Simulation summary

A-type lanthanum oxide, Al_La defect; DD-RSH-CAM; d_min(Al–O), q = -1: 1.77 angstrom; Al displacement from the ideal lattice site, charge state -1: 0.87 angstrom